First-principles data

formula  space group  theory  result
Ir₃La₆Sb  P2₁/m  r2SCAN meta-GGA  total DOS at the Fermi energy calculated with SOC 0.62 per eV per atom
AlGa₃Pt₄Y₂  P4̄m2  r2SCAN meta-GGA  total DOS at the Fermi energy calculated with SOC 0.51 per eV per atom
Ir₇Nb  Fm3̄m  r2SCAN meta-GGA  total DOS at the Fermi energy calculated with SOC 0.75 per eV per atom; cohesive energy with SOC 6.68 eV per atom
AgAuHfIn  F4̄3m  r2SCAN meta-GGA  total DOS at the Fermi energy calculated with SOC 0.32 per eV per atom
AuBa₄N  Cmcm  r2SCAN meta-GGA  total DOS at the Fermi energy calculated with SOC 0.63 per eV per atom
BSn₃Zr₅  P6₃/mcm  r2SCAN meta-GGA  total DOS at the Fermi energy calculated with SOC 0.54 per eV per atom
GaHfMg₂Rh₄  P4/mmm  r2SCAN meta-GGA  total DOS at the Fermi energy calculated with SOC 0.21 per eV per atom
LiPuRhRu  F4̄3m  r2SCAN meta-GGA  total DOS at the Fermi energy calculated with SOC 1.15 per eV per atom
Au₄TiY  P4/mmm  r2SCAN meta-GGA  total DOS at the Fermi energy calculated with SOC 0.39 per eV per atom
Co3IrSe8  C2/m  r2SCAN+rVV10  total DOS at the Fermi energy calculated with SOC 0.63 per eV per atom
Cu₂F₈Pa  I4̄2m  r2SCAN meta-GGA  total DOS at the Fermi energy calculated with SOC 0.98 per eV per atom
Ge₂IrRhY  P4/nmm  r2SCAN meta-GGA  total DOS at the Fermi energy calculated with SOC 0.51 per eV per atom